| Formula | Case | Method | Remark | Quadrupole coupling C_Q of ⁷¹Ga [MHz] | Field-gradient asymmetry η |
|---|---|---|---|---|---|
| amorphous InGaZnO4 | Ga atom (bonded to 4 O; 3.43 Å from the defect) at interstitial H (charge -1; as a hydroxyl; nearest metals Zn at 2.2 Å, Zn at 2.4 Å, In at 2.8 Å, Ga at 2.9 Å and Zn at 3.1 Å) | r2SCAN meta-GGA | such values missed their lab check; a learned potential made the glass; metals trap two of the electrons, and in HSE06 such forms are almost never as stable as charge +1; includes a lasting rearrangement of the glass | -13.8 | 0.35 |